PH$_{3}$/Ge(111)-(2×2) adatom/rest-atom reconstruction (bare), molecular adsorption, coverage 0.60 nm⁻²
functional: r²SCAN+rVV10
smallest interatomic distance between non-bonded adsorbate P and surface Ge atoms: 3.57 Å
largest P-H bond length change upon adsorption: 0.001 Å